DFT results

amorphous GaZnO_x (Ga/Zn = 2/1), O atom (bonded to 2 Ga and 1 Zn; 3.27 Å from the defect) at an O vacancy holding one H (charge -1; as H on metal; the missing O was bonded to 2 Ga and 1 Zn; nearest metals Zn at 1.8 Å, Ga at 1.8 Å, Ga at 2.4 Å, Ga at 3.0 Å and Ga at 3.2 Å) / DFT (r2SCAN) (remark: not checked against measurements; a learned potential made the glass; it may ionize in a larger cell; metals trap two of the electrons; without the cell's charged background, about 0.2 eV higher per unit of positive charge; with the core hole its sign may differ) / initial-state contribution to the O 1s binding energy shift from the average over O atoms in the defect-free film -0.35 eV / initial-state ΔBE(O 1s) vs. the same atom without the defect -0.34 eV
doubly H-occupied O vacancy in amorphous indium gallium zinc oxide (In:Ga:Zn = 1:1:2), site mean / DD-PBE0 + transition-state theory with r2SCAN prefactors (remark: a learned potential made the glass; not checked against measurements; in r2SCAN it would probably ionise first at some sites) / decimal logarithm of the per-second rate of the lowest-barrier step from two metal-bonded H to H2 at 100 °C, charge 0 -2.9 / decimal logarithm of the per-second rate of the lowest-barrier step from two metal-bonded H to H2 at 250 °C, charge 0 1.8